Computed values

Crystal & Space group & Case & Theory & Remark & Result \\
\hline
BeZnCd$_2$SeTe$_3$ & Cm, monoclinic & - & SG4 & - & hole mass (harmonic mean over directions) 0.235 m_e; energy of mixing from BeZn3SeTe3 and BeCd3SeTe3 in the Cm structure 6.735 meV/atom \\
Hf2MnPd9 & P4/mmm & neutral Pd vacancy (site 3 of 4), 24-atom cell & DFT-r2SCAN & - & density of states within about 0.4 eV of the Fermi level 0.381 states/eV per atom; spin polarisation near the Fermi level 3.33 %; net spin moment of the cell 9.014 μB; largest spin moment on one atom 4.385 μB \\
Mg3Y3PtPd2 & P-62m & (10-10) surface, 6.3 Å film & WC & doubtful: it includes the strain energy of another functional's geometry & surface energy 1.36 J/m² \\
Ni2Ge & P63/mmc & Ta substituting for Ge, 1 in 12 & DFT-HSE06 & - & density of states within about 0.4 eV of the Fermi level 0.368 states/eV per atom \\
BaPt$_2$Cd$_4$ & P4$_2$/mnm, tetragonal & indium substitutional on cadmium, 1 of 16 replaced & DFT-PBEsol & - & density of states within about 0.4 eV of the Fermi level 0.349 states/eV per atom \\
Ba$_4$SnGe$_3$O$_{12}$ & P1, triclinic & - & DFT-r2SCAN & - & density 5.145 g/cm³; mean distance to the nearest neighbour 1.957 Å; lattice constant a 4.522 Å; lattice constant b 5.866 Å; lattice constant c 13.12 Å; mean distance from Ge to its 4 nearest neighbours 1.773 Å \\
Ir3Ni7 & C2/m & (110) surface, 10.4 Å film & r²SCAN+rVV10 & - & density of states within about 0.2 eV of the Fermi level 1.767 states/eV per atom \\
Y3PdAg2 & P-3m1 & (11-20) surface, 5.0 Å film & MACE-MPA-0 (machine-learned potential) & - & surface energy 0.83 J/m² \\
Ba$_3$Ga$_5$ & P6$_3$/mmc, hexagonal & lanthanum substitutional on barium (18-fold site), 1 of 12 replaced & DFT (LDA) & - & density of states within about 0.4 eV of the Fermi level 0.487 states/eV per atom \\
TiV$_5$ (100) surface & Cmmm, orthorhombic & 4.3 Å thick & DFT-r2SCAN & - & mean distance to the nearest neighbour 2.399 Å; distance between the film's outermost nuclei 2.209 Å; shortest distance between two atoms 2.333 Å \\
delafossite PdCoO$_2$ (11$\bar{2}$0) surface & - & 8.4 Å thick & DFT-PBEsol & - & mean distance to the nearest neighbour 1.886 Å; distance between the film's outermost nuclei 7.016 Å; shortest distance between two atoms 1.807 Å \\
Mg13Ag2 & P-1 & Pb substituting for Ag, 1 in 6 & DFT-r2SCAN & doubtful & density of states within about 0.4 eV of the Fermi level 0.329 states/eV per atom \\
La$_3$PdGe$_3$ & Imm2, orthorhombic & - & DFT-HSE06 & - & calculated band gap 0.00 eV \\
Be$_4$SO$_3$ & Imma, orthorhombic & - & DFT-r2SCAN & doubtful: the cell and its end members may not have kept one structure & energy of mixing from BeO and BeS in the P42/mnm structure 223.8 meV/atom \\
L10 CoPt & P4/mmm, tetragonal & cadmium substitutional on cobalt, 1 of 16 replaced & MACE-MPA-0 (machine-learned potential) & - & substitution energy 0.34 eV \\
Sc2In3 & P4/m & (110) surface, 10.0 Å film & r²SCAN+SOC & doubtful: it includes the strain energy of another functional's geometry & surface energy 1.32 J/m² \\
TiMoSTe3 & P3m1 & - & rVV10 & - & calculated gap between filled and empty levels 0.045 eV \\
BaIn$_2$Te$_4$ & P4/nbm, tetragonal & - & MS-PBEl & - & mean electron mass 0.28 electron masses \\
Sr$_2$Pt$_2$InSn$_3$ (010) surface & Cm, monoclinic & 6.6 Å thick & DFT-r2SCAN & - & density of states within about 0.2 eV of the Fermi level 0.499 states/eV per atom \\
Ba$_2$TiTaO$_6$ & Fm$\bar{3}$m, cubic & molybdenum substitutional on tantalum, 1 of 4 replaced & DFT (LDA) & - & density of states within about 0.4 eV of the Fermi level 0.234 states/eV per atom; largest spin moment on one atom 0.758 μB \\
YZrZn$_2$ (110) surface & Fm$\bar{3}$m, cubic & 7.2 Å thick & DFT-r2SCAN & - & surface energy 1.36 J/m² \\
Sr$_2$Ag$_3$InGa$_4$ & P$\bar{4}$m2, tetragonal & neutral strontium vacancy, 30-atom host supercell & DFT-r2SCAN & - & density of states within about 0.4 eV of the Fermi level 0.462 states/eV per atom \\
NiVO$_4$ & Imma, orthorhombic & tantalum substitutional on vanadium, 1 of 6 replaced & DFT-r2SCAN & - & lattice constant a 5.724 Å; lattice constant b 6.166 Å; lattice constant c 6.737 Å; mean distance from the doped site to its 6 nearest neighbours 1.981 Å; change in volume per atom 1.466 % \\
Sr2La4Sn3O2 & I4/mmm & neutral Sr vacancy, 33-atom cell & DFT-r2SCAN & - & largest shift of a host atom 0.256 Å \\